Simulation summary

DFT-r2SCAN gives CaLaIn₂ (space group P4/mmm) a field gradient Vzz (Ca) of -0.08 ×10²¹ V/m², a field gradient's asymmetry (Ca) of 0.00, a quadrupole coupling size (Ca) of 0.079 MHz, a highest NQR line (Ca) of 0.017 MHz, a field gradient Vzz (La) of -0.73 ×10²¹ V/m² and a field gradient's asymmetry (La) of 0.00.
DFT-HSE06 gives Ca4Ru6O19 (space group I23) a calculated least direct gap of 1.78 eV.
DFT-r2SCAN predicts that Ag₃ZnSn (space group P2₁/m) has a reflectance (450 nm) of 65 %, a reflectance (550 nm) of 72 %, a reflectance (633 nm) of 75 % and a reflectance (650 nm) of 76 %.
r2SCAN+rVV10 gives Ni₂VTeSe₂ (space group P2₁/m) an electrons per atom (filled shells, Ni 3d) of 8.8, a band centre from the Fermi level (filled shells, Ni 3d) of -2.16 eV, an electrons per atom (filled shells, V 3d) of 3.9, a band centre from the Fermi level (filled shells, V 3d) of -2.14 eV, an electrons per atom (filled shells, Te 5s) of 1.8 and a band centre from the Fermi level (filled shells, Te 5s) of -11.77 eV.
DFT-r2SCAN gives Gd₂CF₂ (space group P3̄m1) a shear modulus of 67.6 GPa, a Young's modulus of 170 GPa, a Poisson ratio of 0.26, a density of 7.84 g/cm³, a hydrostatic bulk modulus of 119 GPa and a universal anisotropy index of 0.13.
DFT-r2SCAN predicts that BaSrNi₂P₂ (space group P3̄m1) has a site moments (Ni) of 0.10 μB.
DFT-r2SCAN gives Li₆GeO₄Br₂ (space group F4̄3m) a calculated band gap of 5.0 eV.
DFT-r2SCAN predicts that Fe₃Al₁₃ (space group R3c) has a resistivity times mean free path along worst axis of 42.9 ×10⁻¹⁶ Ω m².
DFT-r2SCAN gives hexagonal La₂O₃ an electrons per atom (filled shells, La 5d) of 1.2, a band centre from the valence band top (filled shells, La 5d) of -1.79 eV, an electrons per atom (filled shells, La 4f) of 0.2, a band centre from the valence band top (filled shells, La 4f) of -0.94 eV, an electrons per atom (filled shells, O 2p) of 4.8 and a band centre from the valence band top (filled shells, O 2p) of -1.20 eV.
DFT-r2SCAN predicts that NdCoAsO (space group P4/nmm) has a field gradient Vzz (Co) of -3.29 ×10²¹ V/m², a field gradient's asymmetry (Co) of 0.00, a quadrupole coupling size (Co) of 33.4 MHz, a highest NQR line (Co) of 7.16 MHz, a field gradient Vzz (As) of -0.38 ×10²¹ V/m² and a field gradient's asymmetry (As) of 0.00.
DFT-r2SCAN gives Sc6InGa2 (space group Immm) a bulk modulus of 72 GPa.
DFT-r2SCAN gives Pd₄GeP (space group Pnma) a volume of 15 Å³ per atom.
DFT-r2SCAN predicts that PbBiO₂I (space group Cmcm) has an electrons per atom (filled shells, Pb 6s) of 1.9, a band centre from the valence band top (filled shells, Pb 6s) of -5.82 eV, an electrons per atom (filled shells, Pb 6p) of 1.1, a band centre from the valence band top (filled shells, Pb 6p) of -2.92 eV, an electrons per atom (filled shells, Bi 6s) of 1.7 and a band centre from the valence band top (filled shells, Bi 6s) of -8.72 eV.
DFT-r2SCAN gives Sr₂PtGe₂ (space group C2/m) a mean interband ε2 from 800 to 2500 nm of 17.
r2SCAN+U gives Ac₂TiVO₆ (space group P2₁/c) a field gradient Vzz (Ac) of -17.7 ×10²¹ V/m², a field gradient's asymmetry (Ac) of 0.05, a field gradient Vzz (Ti) of -0.37 ×10²¹ V/m², a field gradient's asymmetry (Ti) of 0.59, a quadrupole coupling size (Ti) of 2.23 MHz and a highest NQR line (Ti) of 0.461 MHz.
r2SCAN+rVV10 predicts that Y6CoTe2 (space group Amm2) has an elastic constant (C11) of 95.8 GPa, an elastic constant (C12) of 44.7 GPa, an elastic constant (C13) of 32.2 GPa, an elastic constant (C22) of 89.2 GPa, an elastic constant (C23) of 47.7 GPa and an elastic constant (C33) of 101 GPa.